crystal & space group & system & method & result \\
\hline
(11-20) rhombohedral CdHgS$_2$ surface & R3m, no. 160 & 4.1 Å film & DFT (PBEsol) & average distance from each atom to its closest neighbor 2.450 angstrom; distance between the top and bottom atomic planes of the slab 2.495 angstrom; shortest interatomic distance 2.445 angstrom \\
orthorhombic DyCoSi & Pnma, no. 62 & - & DFT (PBE) & magnetic moment per atom 1.61 Bohr magnetons per atom \\
(100) orthorhombic NiPdGe$_2$ surface & Pmn2$_1$, no. 31 & 5.3 Å film & optB86b-vdW & electron work function 4.56 eV \\
(010) monoclinic NiCu$_3$ surface & C2/m, no. 12 & 7.5 Å film & DFT (PBEsol) & electron work function 4.54 eV \\